Calculated properties

- BeP2 in C2/c, #15, substitutional aluminum on the phosphorus site (site 1 of 5), 1 in every 16 substituted: PBEsol energy of substitution 2.22 eV
- AgC2Rb in P4/mmm, #123, (110) facet, thickness t = 15.8 Å: HSE06 VBM depth below vacuum 5.66 eV
- Pd5Pt in P-6m2, #187, (11-20) facet, thickness t = 4.1 Å: r²SCAN+SOC vacuum work function 4.72 eV
- GaSnTi4 in P-6m2, #187, (11-20) facet, thickness t = 4.6 Å: HSE06 computed energy band gap 0.00 eV